Compound; Space group; Theory; Average partial charge on vanadium by Bader partitioning [e]; Average partial charge on oxygen by Bader partitioning [e]; Average partial charge on fluorine by Bader partitioning [e]
V6O5F19; P1, No. 1; r2SCAN+U+rVV10; 2.47; -0.75; -0.58